{"formula": "ScAlB2N4", "sg": "Pm", "xc": "r2SCAN meta-GGA", "formation enthalpy [eV atom⁻¹]": -1.13}
{"formula": "ordered Ga0.2Al0.8As", "sg": "I-4", "xc": "DFT (PBE)", "remark": "doubtful: it includes the strain energy of another functional's geometry", "formation enthalpy [eV atom⁻¹]": -0.45}
{"formula": "Li3Ag2", "sg": "P4/mmm", "xc": "PET-OMAD-S (machine-learned potential)", "formation enthalpy [eV atom⁻¹]": -0.15}
{"formula": "Nb2W3S5Se5", "sg": "Cm", "xc": "PBE+D3(BJ)", "formation enthalpy [eV atom⁻¹]": -0.86}
{"formula": "SbNbSe4", "sg": "P2/m", "case": "sheet, 1 layer thick", "xc": "MACE-MPA-0 (machine-learned potential)", "remark": "doubtful: it includes the strain energy of another functional's geometry", "formation enthalpy [eV atom⁻¹]": -0.47}
{"formula": "IrPtO4", "sg": "P-421m", "xc": "SevenNet-0 (machine-learned potential)", "formation enthalpy [eV atom⁻¹]": -0.64}
{"formula": "ordered Sn0.5Ge0.25Si0.25", "sg": "R3m", "xc": "PW91", "remark": "doubtful: it includes the strain energy of another functional's geometry", "formation enthalpy [eV atom⁻¹]": 0.20}
{"formula": "Ga2Al2SiO8", "sg": "C2/m", "xc": "DFT (PBEsol)", "formation enthalpy [eV atom⁻¹]": -2.60}
{"formula": "ordered Cd0.5Zn0.5Te", "sg": "P3m1", "xc": "PBE+D3(BJ)", "remark": "doubtful: it includes the strain energy of another functional's geometry", "formation enthalpy [eV atom⁻¹]": -0.33}
{"formula": "Pt2Pd2AlZn3", "sg": "Fmm2", "xc": "DFT (PBE)", "remark": "doubtful: it includes the strain energy of another functional's geometry", "formation enthalpy [eV atom⁻¹]": -0.63}
{"formula": "MgBe2B2O6", "sg": "Pnnm", "xc": "DFT (PBEsol)", "formation enthalpy [eV atom⁻¹]": -2.46}
{"formula": "MnFe2Co", "sg": "P4mm", "xc": "DFT-LDA", "remark": "doubtful: it includes the strain energy of another functional's geometry", "formation enthalpy [eV atom⁻¹]": 0.04}